Task: estimate the GGA-PBEsol result for the band of the torsion of OH bonded to Si (one mode per cell) at the reacting site before the step O-HfI3* + NH3 → O-HfI2(NH2)* + HI (earlier: HfI4 binds at O-H and loses I as HI) on hydroxylated α-cristobalite SiO<sub>2</sub>(101) (single silanols, 4.9 OH/nm²) (1.6 nm² cell) (remark: such values missed their lab check in r2SCAN+rVV10).
Answer: harmonic normal-mode frequency 477 cm⁻¹